Calculated properties

PBEsol on rescaled r2SCAN geometries run on copper (Fm-3m, no. 225), pair of substitutional Co and P atoms on the Cu sublattice, separated by 3.59 Å, their lattice sites by 3.57 Å, 4 host atoms adjacent to both, 108-site supercell (remark: the same calculation in r2SCAN missed its lab check on indium's pairs in Cu and Ag) finished: binding energy (positive if they attract) = -0.029 eV
PBEsol on rescaled r2SCAN geometries run on Al (Fm-3m), Mn-O pair (Mn on Al's site and interstitial O), 108-site supercell, 4.35 Å apart, sharing 1 host neighbour, O beside 4 Al (remark: not checked against measurements; may not be converged with the k-mesh) finished: binding energy (positive if they attract) = 0.037 eV